Calculated properties

Calculations on B20 RuGe [P213] (-1% uniaxial strain along [110]) with SevenNet-0 (machine-learned potential) yield a frequency of the lowest Γ-point optical mode (negative values denote imaginary frequencies) of 67.71 1/cm.